At the r²SCAN for the defects, against the other code's G0W0 band edges level, β-MgMoO<sub>4</sub> shows a p-type pinning level above the G0W0 valence band edge of 1.89 eV.